First-principles data

crystal	space group	theory	result
monoclinic ScSb5	P21/m	hybrid DFT (HSE06)	calculated bandgap energy 0.0 eV
angelellite (Fe4O11As2)	-	r2SCAN+U	magnetisation μ0M 0.00 T; lowest energy among non-FM spin configurations, referenced to FM -143 meV per magnetic atom